Simulation summary

Boltzmann equation in r2SCAN+U, with Ta's mass set to 50.9 predicts that Cu<sub>11</sub>Ta<sub>6</sub>O<sub>26</sub> [P-1] (temperature: 300, mass of: Ta, mass: 50.9) (remark: without scattering by spins) has an average lattice thermal conductivity at room temperature (BTE, r2SCAN+U) with the atomic mass of one element changed of 3.05 W/(m·K), a largest principal value of the r2SCAN+U BTE lattice thermal conductivity tensor at room temperature after mass substitution on one element of 3.60 W/(m·K), a lattice thermal conductivity along the least conductive direction at room temperature (BTE, r2SCAN+U, atomic mass of one element modified) of 2.40 W/(m·K), a lattice thermal conductivity anisotropy ratio κ<sub>max</sub>/κ<sub>min</sub> at room temperature (BTE, r2SCAN+U, one element's mass changed) of 1.50, a directionally averaged lattice thermal conductivity of the isotopically pure crystal at room temperature from the Boltzmann transport equation using r²SCAN+U, with an altered atomic mass for one element of 3.05 W/(m·K) and a lattice thermal conductivity along the a axis at room temperature from the Boltzmann transport equation using r²SCAN+U, with the mass of one element altered of 3.14 W/(m·K).

Boltzmann equation in r2SCAN+U, with Cu's mass set to 12 gives rhombohedral CuFeO<sub>2</sub> (temperature: 300, mass of: Cu, mass: 12.0) (remark: without scattering by spins) an average lattice thermal conductivity at room temperature (BTE, r2SCAN+U) with the atomic mass of one element changed of 22.94 W/(m·K), a largest principal value of the r2SCAN+U BTE lattice thermal conductivity tensor at room temperature after mass substitution on one element of 24.42 W/(m·K), a lattice thermal conductivity along the least conductive direction at room temperature (BTE, r2SCAN+U, atomic mass of one element modified) of 22.19 W/(m·K), a lattice thermal conductivity anisotropy ratio κ<sub>max</sub>/κ<sub>min</sub> at room temperature (BTE, r2SCAN+U, one element's mass changed) of 1.10, a directionally averaged lattice thermal conductivity of the isotopically pure crystal at room temperature from the Boltzmann transport equation using r²SCAN+U, with an altered atomic mass for one element of 23.04 W/(m·K) and a lattice thermal conductivity along the a axis at room temperature from the Boltzmann transport equation using r²SCAN+U, with the mass of one element altered of 22.19 W/(m·K).

Boltzmann equation in r2SCAN+U, with O's mass set to 64 predicts that spinel Ni<sub>2</sub>GeO<sub>4</sub> (temperature: 300, grain: 50, mass of: O, mass: 64.0) (remark: without scattering by spins) has an average lattice thermal conductivity at room temperature (BTE, r2SCAN+U) with the atomic mass of one element changed of 23.68 W/(m·K), a largest principal value of the r2SCAN+U BTE lattice thermal conductivity tensor at room temperature after mass substitution on one element of 23.68 W/(m·K), a lattice thermal conductivity along the least conductive direction at room temperature (BTE, r2SCAN+U, atomic mass of one element modified) of 23.68 W/(m·K), a lattice thermal conductivity anisotropy ratio κ<sub>max</sub>/κ<sub>min</sub> at room temperature (BTE, r2SCAN+U, one element's mass changed) of 1.00, a directionally averaged lattice thermal conductivity of the isotopically pure crystal at room temperature from the Boltzmann transport equation using r²SCAN+U, with an altered atomic mass for one element of 24.16 W/(m·K) and a lattice thermal conductivity along the a axis at room temperature from the Boltzmann transport equation using r²SCAN+U, with the mass of one element altered of 23.68 W/(m·K).

Boltzmann equation in r2SCAN+U, with Al's mass set to 55.9 gives La<sub>2</sub>FeAlO<sub>6</sub> [R-3] (temperature: 300, mass of: Al, mass: 55.9) (remark: without scattering by spins) an average lattice thermal conductivity at room temperature (BTE, r2SCAN+U) with the atomic mass of one element changed of 3.48 W/(m·K), a largest principal value of the r2SCAN+U BTE lattice thermal conductivity tensor at room temperature after mass substitution on one element of 3.94 W/(m·K), a lattice thermal conductivity along the least conductive direction at room temperature (BTE, r2SCAN+U, atomic mass of one element modified) of 3.25 W/(m·K), a lattice thermal conductivity anisotropy ratio κ<sub>max</sub>/κ<sub>min</sub> at room temperature (BTE, r2SCAN+U, one element's mass changed) of 1.21, a directionally averaged lattice thermal conductivity of the isotopically pure crystal at room temperature from the Boltzmann transport equation using r²SCAN+U, with an altered atomic mass for one element of 3.48 W/(m·K) and a lattice thermal conductivity along the a axis at room temperature from the Boltzmann transport equation using r²SCAN+U, with the mass of one element altered of 3.25 W/(m·K).